First-principles data

HgCd4S3Se2 in Imm2 by Stillinger-Weber (force field) => Voigt–Reuss–Hill shear modulus 33.46 GPa, E_VRH 84.46 GPa, Poisson's ratio (Voigt–Reuss–Hill average) 0.262, aggregate compressional wave velocity VP 4.240 km/s, shear sound speed (polycrystalline) 2.407 km/s, Debye characteristic temperature from elastic data 268.9 K